r2SCAN+rVV10 with HSE06 band edges run on Mg2P2Se6 (R-3), phosphorus monovacancy (VP), defect formation energy minimized over growth conditions finished: defect formation energy of the +1 charge state for EF at the valence band edge = 0.51 eV, defect formation energy of the 0 charge state for EF at the valence band edge = 2.20 eV, defect formation energy of the -1 charge state for EF at the valence band edge = 4.14 eV, defect formation energy of the -2 charge state for EF at the valence band edge = 6.75 eV, defect formation energy of the -3 charge state for EF at the valence band edge = 8.72 eV
r2SCAN with HSE06 band edges run on ScAl7N8 (Cm), N on Al's site, site 2a at 0.51 0 0.01, in the growth that favours it most finished: defect formation energy of the +2 charge state for EF at the valence band edge = 4.67 eV, defect formation energy of the +1 charge state for EF at the valence band edge = 6.10 eV, defect formation energy of the 0 charge state for EF at the valence band edge = 7.46 eV, defect formation energy of the -1 charge state for EF at the valence band edge = 10.21 eV, defect formation energy of the -3 charge state for EF at the valence band edge = 18.16 eV, defect formation energy of the -4 charge state for EF at the valence band edge = 23.22 eV
r2SCAN with HSE06 band edges run on IrP3O9 (P-1), Ir vacancy, site 1a at 0 0 0, in the growth that favours it most (remark: further charges may be stable) finished: defect formation energy of the -2 charge state for EF at the valence band edge = 5.11 eV, defect formation energy of the -3 charge state for EF at the valence band edge = 7.75 eV
r2SCAN with HSE06 band edges run on Ca2SnO4 (Pbam), lanthanum-for-calcium substitution (LaCa), defect formation energy minimized over growth conditions finished: defect formation energy of the +1 charge state for EF at the valence band edge = -2.68 eV, defect formation energy of the 0 charge state for EF at the valence band edge = 1.77 eV, defect formation energy of the -1 charge state for EF at the valence band edge = 6.55 eV